Hf2 S1 Se3 Te2 Zr1 (Cm, no. 8) | optB88-vdW | density of electronic states g(E) within roughly 0.4 eV on either side of the Fermi level: 0.155 states/eV per atom
TiTaNb2Co8 (P-4m2), Pb substituting for Nb, 1 in 4 | r2SCAN | density of electronic states g(E) within roughly 0.4 eV on either side of the Fermi level: 1.067 states/eV per atom | spin polarization near the Fermi level: -7.59 % | largest on-site spin moment: 1.428 μB
Au2 In1 Pd1 (P4/mmm, no. 123), Pt at the Au position, on 1 of 16 sublattice sites | PBEsol | density of electronic states g(E) within roughly 0.4 eV on either side of the Fermi level: 0.399 states/eV per atom
As1 S2 Sc3 (Immm, no. 71) | rMS-RPBEl | density of electronic states g(E) within roughly 0.4 eV on either side of the Fermi level: 0.432 states/eV per atom